Calculated properties

formula & space group & case & theory & result \\
\hline
WMoSi4 & Cmmm & +3% biaxial strain in the (100) plane, other dimensions held & PET-OMAD-S (machine-learned potential) & strain-induced change in total energy 38.17 meV per atom; mean in-plane stress (negative in compression) 14.18 GPa \\
BeZn3Te4 & Cm & +3% uniaxial strain along [001] & MACE-MPA-0 (machine-learned potential) & strain-induced change in total energy 4.862 meV per atom; axial stress under uniaxial loading (tensile positive) 1.868 GPa \\
C1 O4 Sn1 & I$\bar{4}$, no. 82 & -2.4% biaxial strain in the (001) plane & DFT-PBE & strain-induced change in total energy 2.102 meV per atom; mean in-plane stress (negative in compression) -0.925 GPa \\
As5 In6 P1 & Cm, no. 8 & -1.5% biaxial strain in the (100) plane & DFT-PBEsol & strain-induced change in total energy 2.971 meV per atom; mean in-plane stress (negative in compression) -1.179 GPa \\
Al4 Cu1 Rh1 & I422, no. 97 & +1.2% uniaxial strain along [001] & PET-OMAD-S (machine-learned potential) & strain-induced change in total energy 0.890 meV per atom; axial stress under uniaxial loading (tensile positive) 1.523 GPa \\
ordered Ge$_{0.25}$Si$_{0.75}$O$_{2}$ & C2/m, no. 12 & +2% biaxial strain in the (100) plane & rigid-ion Morse (force field) & strain-induced change in total energy 12.32 meV per atom; mean in-plane stress (negative in compression) 11.20 GPa \\
Hf1 Se1 Te1 & - & freestanding sheet, +1% biaxial strain in its plane & PET-OMat-S (machine-learned potential) & strain-induced change in total energy 1.743 meV per atom; average in-plane stress σ$_{2D}$ (+ tensile, − compressive) 0.638 N/m \\
GeSiO4 & I41md & +2.25% uniaxial strain along [001], other dimensions held & rigid-ion Morse (force field) & strain-induced change in total energy 7.870 meV per atom; axial stress under uniaxial loading (tensile positive) 12.11 GPa \\